Calculated properties

Task: estimate the r2SCAN on HSE06 geometries result for yttrium-site antimony (Sb_{Y}) in cubic Y2O3 (charge +1, spin 1/2, on the Y site with 6 O at a mean 2.28 Å, about C3 symmetry, nucleus: Sb with 6 O at 2.12 to 2.22 Å, part of the defect and with the most spin) (remark: this charge is never the stable one).
Answer: e²qQ/h for ¹²¹Sb -31.5 MHz and Voronoi spin population of the atom 0.269 electrons